Computed values

When the gas-phase reaction Al(CH3CH(CH3)O)(CH3)2 + SiCl(OSiH3)3 → Al(CH3)2Cl + Si(OSiH3)3(OCH(CH3)2) (second reactant: a molecular model of a chloride; surface modeled: silica) is calculated with ωB97X-D3(BJ), the 298 K reaction entropy at 1 bar is -20.6 J/(mol K).
We ran ωB97X-D3(BJ) on the ligand redistribution PtF6(g) + SiH2I2(g) → PtF5I(g) + SiH2FI(g) and found that its 298 K reaction entropy at 1 bar is 27.5 J/(mol K) and its ΔZPE_rxn is -1.3 kJ mol⁻¹.
We ran ωB97X-D3(BJ) on the gas-phase abstraction Ta((CH3)3CN)(N(CH3)2)3 + OH → Ta(CH3C(CH2)(CH3)N)(N(CH3)2)3 + H2O and found that its 298 K reaction entropy at 1 bar is 25.5 J/(mol K) and its ΔZPE_rxn is -5.1 kJ mol⁻¹.
We ran ωB97X-D3(BJ) on the gas-phase oxidative addition Ir(EtCp)(CO) + SiH2Cl2 → Ir(SiH2Cl)(EtCp)Cl(CO) and found that its 298 K reaction entropy at 1 bar is -200.1 J/(mol K) and its ΔZPE_rxn is 7.6 kJ mol⁻¹.
We ran ωB97X-D3(BJ) on the gas-phase ligand exchange SiF(CH3)3 + Al(CH3)3 → Si(CH3)4 + Al(CH3)2F and found that its 298 K reaction entropy at 1 bar is -10.1 J/(mol K) and its ΔZPE_rxn is 3.9 kJ mol⁻¹.
When the gas-phase oxidative addition NiCl2 + HI → NiHCl2I is calculated with ωB97X-D3(BJ) (remark: spin-contaminated; a species has a lower, rearranged form), the 298 K reaction entropy at 1 bar is -122.8 J/(mol K) and the ΔZPE_rxn is 4.8 kJ mol⁻¹.
We ran ωB97X-D3(BJ) on the gas-phase protolysis HfH3(CH3O) + H2 → HfH4 + CH3OH and found that its 298 K reaction entropy at 1 bar is 19.1 J/(mol K) and its ΔZPE_rxn is 13.0 kJ mol⁻¹.
When the gas-phase ligand exchange Mo((CH3)3CN)2Cl2 + Si2H6 → MoH((CH3)3CN)2Cl + SiH3SiH2Cl is calculated with ωB97X-D3(BJ), the 298 K reaction entropy at 1 bar is 24.3 J/(mol K) and the ΔZPE_rxn is 0.9 kJ mol⁻¹.
When the gas-phase abstraction Rh(EtCp)(chd) + Br → Rh(cyclo[C(CHCH3)CHCHCHCH])(chd) + HBr (chd: 1,3-cyclohexadiene) is calculated with ωB97X-D3(BJ), the 298 K reaction entropy at 1 bar is 43.5 J/(mol K) and the ΔZPE_rxn is -22.2 kJ mol⁻¹.
We ran ωB97X-D3(BJ) on the gas-phase protolysis RuCl4 + HI → RuCl3I + HCl (remark: a ground state's spin is unsure) and found that its 298 K reaction entropy at 1 bar is 6.3 J/(mol K) and its ΔZPE_rxn is 2.3 kJ mol⁻¹.
We ran ωB97X-D3(BJ) on the gas-phase protolysis MoCp2Cl2 + N2H4 → Mo(NH2NH)CpCl2 + CpH and found that its 298 K reaction entropy at 1 bar is 27.5 J/(mol K) and its ΔZPE_rxn is -6.9 kJ mol⁻¹.
We ran ωB97X-D3(BJ) on the protolysis reaction Al(CH3)2Cl(g) + (CH3)2NNH2(g) → Al(CH3N(CH3)NH)(CH3)Cl(g) + CH4(g) and found that its 298 K reaction entropy at 1 bar is -47.6 J/(mol K) and its ΔZPE_rxn is -1.5 kJ mol⁻¹.
We ran ωB97X-D3(BJ) on the gas-phase protolysis Ga(CH3)3 + (CH3)3CNH2 → Ga((CH3)3CNH)(CH3)2 + CH4 and found that its 298 K reaction entropy at 1 bar is -39.4 J/(mol K) and its ΔZPE_rxn is -0.4 kJ mol⁻¹.
When the gas-phase ligand exchange Ti(CH3)Cl3 + AlI3 → Ti(CH3)Cl2I + AlClI2 is calculated with ωB97X-D3(BJ), the 298 K reaction entropy at 1 bar is 19.1 J/(mol K) and the ΔZPE_rxn is -0.1 kJ mol⁻¹.
We ran ωB97X-D3(BJ) on the ligand redistribution TaH3F2(g) + AlH3(g) → TaH4F(g) + AlH2F(g) and found that its 298 K reaction entropy at 1 bar is 27.9 J/(mol K) and its ΔZPE_rxn is -2.1 kJ mol⁻¹.
We ran ωB97X-D3(BJ) on the gas-phase oxidative-addition pathway from CoH(PF3)3 + SiH2Cl2 to CoH2(SiHCl2)(PF3)3 and found that its 298 K reaction entropy at 1 bar is -193.9 J/(mol K) and its ΔZPE_rxn is 7.0 kJ mol⁻¹.
We ran ωB97X-D3(BJ) on the ligand redistribution Si(CH3)(OCH3)3(g) + Al(CH3)3(g) → Si(CH3)2(OCH3)2(g) + Al(CH3O)(CH3)2(g) and found that its 298 K reaction entropy at 1 bar is -0.6 J/(mol K) and its ΔZPE_rxn is 3.2 kJ mol⁻¹.
When the gas-phase ligand exchange MoO2(acac)2 + SiH2I2 → MoO2(acac)I + SiH2IOC(CH3)(CHC(CH3)(O)) (acac: acetylacetonate) is calculated with ωB97X-D3(BJ), the 298 K reaction entropy at 1 bar is 23.8 J/(mol K) and the ΔZPE_rxn is 2.5 kJ mol⁻¹.
We ran ωB97X-D3(BJ) on the gas-phase protolysis ReF6 + H2O2 → Re(OOH)F5 + HF and found that its 298 K reaction entropy at 1 bar is -11.0 J/(mol K) and its ΔZPE_rxn is -2.3 kJ mol⁻¹.
We ran ωB97X-D3(BJ) on the ligand redistribution ZrF4(g) + TiCl4(g) → ZrClF3(g) + TiCl3F(g) and found that its 298 K reaction entropy at 1 bar is 23.8 J/(mol K) and its ΔZPE_rxn is 0.5 kJ mol⁻¹.
When the gas-phase ligand exchange PtF6 + Al(CH3)2Cl → PtClF5 + Al(CH3)2F is calculated with ωB97X-D3(BJ), the 298 K reaction entropy at 1 bar is 19.7 J/(mol K) and the ΔZPE_rxn is -1.8 kJ mol⁻¹.
When the reaction of W(CH3)6 with N2H4 to form W(NH2NH)(CH3)5 and CH4 in the gas phase is calculated with ωB97X-D3(BJ), the 298 K reaction entropy at 1 bar is -36.7 J/(mol K) and the ΔZPE_rxn is 0.2 kJ mol⁻¹.
When the insertion channel of the gas-phase GeH2 + RhCl(CO)2 reaction leading to Rh(GeH2Cl)(CO)2 is calculated with ωB97X-D3(BJ) (remark: the bond is only partly broken in the product), the 298 K reaction entropy at 1 bar is -167.5 J/(mol K) and the ΔZPE_rxn is 13.7 kJ mol⁻¹.
We ran ωB97X-D3(BJ) on the gas-phase protolysis Cu(dmap)2 + HN(CH3)2 → Cu(N(CH3)2)(dmap) + Hdmap (Hdmap: 1-dimethylamino-2-propanol, dmap: 1-dimethylamino-2-propoxide) and found that its 298 K reaction entropy at 1 bar is 52.3 J/(mol K) and its ΔZPE_rxn is -6.1 kJ mol⁻¹.